Task: estimate the r2SCAN result for the $\mathrm{Ba_{La}}$ defect in monoclinic LaSbP$_2$ (space group Cm) (doped with 11.1% barium).
Answer: a 11.47 Å, b lattice parameter 3.982 Å, unit-cell parameter c 4.408 Å, mean distance between the dopant and its 9 nearest neighbours 3.277 Å and change in cell volume per atom 1.629 %